full-Heusler CrRu2Al in Fm-3m, cubic by DFT-LDA (remark: not the ground state) => density of states within about 0.2 eV of the Fermi level 0.790 states/eV per atom, mean Fermi velocity 1.985 10⁵ m/s, spin polarisation near the Fermi level 75.82 %, largest spin moment on one atom 0.975 μB
InGaAl2Sb4 in Pmm2, orthorhombic, at 1 GPa by PET-OMAD-S (machine-learned potential) (remark: without LO-TO splitting) => highest zone-center phonon frequency 319 cm⁻¹